Q: What does r2SCAN give for Br at a vacancy trap on the N sublattice of TiAlN2 (space group I41/amd, No. 141) (remark: not checked against measurements; the small cell strains the interstitial, raising its energy)?
A: The log10 of the vacancy concentration per host atom required to trap 50% of the Br at 100 °C is -84.0, the log10 of the vacancy concentration per host atom required to trap 50% of the Br at 400 °C is -46.4 and the log10 of the vacancy concentration per host atom required to trap 50% of the Br at 800 °C is -29.0.